| formula | system | theory | remark | result |
|---|---|---|---|---|
| Ta substituting for one Ti atom at a depth of 4.7 Å in Si-terminated C54 TiSi$_2$(111) | indices refer to a cell with a < b < c | r²SCAN+rVV10 on rescaled rev-vdW-DF2 geometries | the same calculation in rev-vdW-DF2 missed its lab check on pure metals; the clean surface is partly reconstructed | substitution energy (Ta taken from solid Ta, Ti returned to solid Ti) 0.26 eV |
| Pt in place of one Si atom in the top plane of the Si-terminated PtSi(011) surface | axes b < a < c | RPBE on rescaled rev-vdW-DF2 geometries | the same calculation in rev-vdW-DF2 missed its lab check on pure metals | substitution energy (Pt taken from solid Pt, Si returned to solid Si) 1.01 eV; segregation energy (from the like site 5.1 Å deep, negative if this site is favored) -0.07 eV |
| substitutional Rh at the Ni site 2.1 Å below the Al/Ni-terminated NiAl(110) surface | - | rev-vdW-DF2 | this method missed its lab check on pure metals | substitution energy (Rh taken from solid Rh, Ni returned to ferromagnetic solid Ni) -0.61 eV; segregation energy (from the like site 4.2 Å deep, negative if this site is favored) 0.00 eV |
| N substituting for one Si atom at a depth of 5.3 Å in Si-terminated ZrSi$_2$(021) | axes c < a < b | r²SCAN+rVV10 on rescaled rev-vdW-DF2 geometries | the same calculation in rev-vdW-DF2 missed its lab check on pure metals | substitution energy (N taken from gaseous NH3 minus 3/2 H2, Si returned to solid Si) 3.05 eV |